{"formula": "amorphous InGaZnO4 with a low mass density of 5.24 g cm⁻³", "case": "O atom (bonded to 2 In, 1 Ga and 1 Zn; 2.61 Å from the defect) at an O vacancy holding one H (charge -1; as H on metal; the missing O was bonded to 2 In and 2 Zn; nearest metals In at 1.7 Å, Zn at 1.8 Å, In at 2.1 Å, Zn at 2.3 Å and Ga at 3.4 Å)", "xc": "r2SCAN", "remark": "not checked against measurements; a learned potential made the glass; it may ionize in a larger cell; metals trap two of the electrons, and in HSE06 such forms are almost never as stable as charge +1; without the cell's charged background, about 0.2 eV higher per unit of positive charge; with the core hole its sign may differ", "initial-state O 1s binding-energy shift (relative to its element's mean in the defect-free film) [eV]": -0.25, "initial-state O 1s binding-energy shift (relative to the same atom without the defect) [eV]": -0.34}